Computed values

rhenium ruthenium boride (ReRuB4) (No. 187), neutral vacancy on the Ru sublattice (VRu), 24-atom cell, from the pure elements by DFT (r2SCAN) → E_form 4.1 eV
W2SeTe3 (P3m1), neutral Se vacancy, 24-atom cell, from the pure elements by rev-vdW-DF2 → E_form 3.6 eV
Rh-Cd compound RhCd2 (No. 123), neutral Cd on the Rh site (CdRh), under -0.8% of biaxial strain in the (001) plane, 24-atom cell, Cd-rich by PET-OMAD-S (machine-learned potential) → E_form 0.1 eV
tantalum tin sulfide (TaSnS4) (No. 10), neutral Sn self-interstitial (Sn_i), 24-atom cell, from the pure elements by PBE+D3(BJ) → E_form 0.3 eV
alpha-Nb2C (No. 62), neutral Nb self-interstitial (Nb_i), 24-atom cell, C-rich by WC (remark: doubtful: it includes the strain energy of another functional's geometry) → E_form 7.2 eV
tantalum tin selenide (TaSnSe4) (No. 164), neutral F interstitial defect (F_i), 24-atom cell, from the pure elements by r2SCAN+D3(BJ) → E_form -1.9 eV
Mo3WGe4Si4 (No. 99), neutral W on the Mo site (WMo) (next to 5 Ge and 5 Si), 24-atom cell, from the pure elements by DFT (r2SCAN) → E_form 0.6 eV
Ti-Ga-Al compound Ti6GaAl5 (No. 12), neutral vacancy on the Al sublattice (VAl) (site 1 of 3), 36-atom cell, from the pure elements by MACE-MPA-0 (machine-learned potential) → E_form 2.6 eV